Calculated properties

V3SiC (Pnma, no. 62), neutral silicon vacancy defect, 40 atoms/cell by r²SCAN -> mean outward NN displacement Δr around the defect -0.015 Å, maximum host-atom displacement 0.100 Å